Calculated properties

Crystal; Symmetry; System; Functional; Remark; Result; measured
monoclinic MgY2HfO6; P21/c; -; r2SCAN+D3(BJ); -; ΔEf -3.71 eV per atom; -
tetragonal Fr5AuBr4; I4/mmm; (100) surface plane, film 7.8 angstroms in thickness; HISS; -; EA 1.91 eV; -
monoclinic NaSbSe2; C2/m; -; HSE06 hybrid DFT; -; "lattice parameter along the a axis 7.104 angstrom; lattice parameter b 4.101 angstrom; c lattice constant 7.430 angstrom; ρ 4.899 g/cm³; mean NN distance 2.912 angstrom; average distance d_avg from Se to the 6 nearest atoms 2.953 angstrom"; NaSbSe2 (β, NaCl type, high-temperature modification, Fm-3m): density = 4.73 g/cm³ (X-ray density)
orthorhombic Co4NiAg3; Cmmm; -; PET-OMat-S (machine-learned potential); -; ΔEf 0.41 eV per atom; -
NaTaN2; I-42d; (110) surface, 11.3 Å film; HSE06 hybrid DFT; -; EA 2.45 eV; -
Pb4MgS5; I4; -; r2SCAN meta-GGA; -; "lattice parameter along the a axis 9.215 angstrom; c lattice constant 5.926 angstrom; ρ 6.688 g/cm³; mean NN distance 2.700 angstrom; average distance d_avg from S to the 6 nearest atoms 2.940 angstrom"; -
1T-PtS2; P-3m1; substitutional hafnium on the platinum site (Hf_Pt), 1 of 9 replaced; DFT-LDA; doubtful: it includes the strain energy of another functional's geometry; substitution energy -2.72 eV; -
scheelite LuVO4; -; substitutional tin on the vanadium site (Sn_V), 1 of 4 replaced; vdW-DF2; -; "net spin magnetisation per cell 1 Bohr magnetons; largest atomic spin magnetic moment 0.115 Bohr magnetons"; -